When an O atom (bonded to 1 In and 2 Ga at 1.85 to 2.12 Å) in a-InGaZnO4 (cooling rate 270 K/ps) (melt-quench model no. 2, without defects) is calculated with r2SCAN with semicore states (remark: such values missed their lab check; a learned potential made the glass), the ¹⁷O quadrupole coupling C_Q (eQV_zz/h) is 5.56 MHz.